Computed values

layered hexagonal phase of Al0.75Sc0.25N with zirconium on 6.25% of the cation sites and a compensating cation-vacancy concentration of 2.08% of those sites, constrained to stay flat, on a wurtzite-phase (0001) template at -1% epitaxial strain, single quasirandom Al32Sc12Zr3N48 supercell by r2SCAN+rVV10 -> effective coordination number of N 3.4, mean bond length of N 1.887 Å
hexagonal Al0.67Sc0.33N (layered, basal planes fixed flat) with site occupancies of 8.33% Si (cation) and 8.33% C (anion), σ = 0, single SQS configuration, Al28Sc16Si4C4N44 by r2SCAN+rVV10 -> effective coordination number of N 4.3, mean bond length of N 1.998 Å, effective coordination number of C 4.4, mean bond length of C 1.999 Å
layered hexagonal (held flat) GaN with Sr on 8.33% of the cation sites and Ge on 8.33% of the cation sites, stress-free, one quasi-random Ga40Sr4Ge4N48 cell by r2SCAN+rVV10 -> effective coordination number of N 3.5, mean bond length of N 1.968 Å